HISS gives a C vacancy near the interface of SiO2 on 4H-SiC(11-20) (3.8 Å into the 4H-SiC from interface 1, at a site bonded to 4 Si) (remark: one site in one model; the same calculation in HSE06 missed its lab check) an E(+2/+1) − E_V in terms of the 4H-SiC valence band edge of 1.82 eV, an E(+1/0) − E_V in terms of the 4H-SiC valence band edge of 2.00 eV and an E(0/-2) − E_V in terms of the 4H-SiC valence band edge of 3.25 eV.